Computed values

r2SCAN+rVV10 and r2SCAN gives hexagonal Rb2S2 (P-62m) a peak center of the strongest Raman line of 461 cm^-1, a % of total integrated Raman intensity in the dominant peak of 24, an absolute Raman scattering efficiency of the strongest line of 53 ×10⁻⁹ per cm per sr, a total Raman scattering efficiency of 220 ×10⁻⁹ per cm per sr and a ⟨ε_∞⟩ of 2.98.
DFT-r2SCAN gives La2GeWO8 (I-4) a peak center of the strongest Raman line of 932 cm^-1, a % of total integrated Raman intensity in the dominant peak of 37, an absolute Raman scattering efficiency of the strongest line of 370 ×10⁻⁹ per cm per sr, a total Raman scattering efficiency of 1000 ×10⁻⁹ per cm per sr and a ⟨ε_∞⟩ of 4.14.
r2SCAN+rVV10 and r2SCAN predicts that rhombohedral CdAlSbTe (R3m) has a peak center of the strongest Raman line of 305 cm^-1, a % of total integrated Raman intensity in the dominant peak of 48, an absolute Raman scattering efficiency of the strongest line of 770 ×10⁻⁹ per cm per sr, a total Raman scattering efficiency of 1600 ×10⁻⁹ per cm per sr and a ⟨ε_∞⟩ of 8.96.
r2SCAN+rVV10 and r2SCAN gives orthorhombic InGaP2S8 (P222) a peak center of the strongest Raman line of 147 cm^-1, a % of total integrated Raman intensity in the dominant peak of 24, an absolute Raman scattering efficiency of the strongest line of 510 ×10⁻⁹ per cm per sr, a total Raman scattering efficiency of 2100 ×10⁻⁹ per cm per sr and a ⟨ε_∞⟩ of 4.05.